Simulation summary

Q: What does DFT-LDA give for Ti$_{2}$ZrMoSe$_{7}$Te (#6) (remark: doubtful: it includes the strain energy of another functional's geometry)?
A: The energy of mixing from Ti2Zr2Se7Te and Ti2Mo2Se7Te in the Pm structure is 34.46 meV/atom.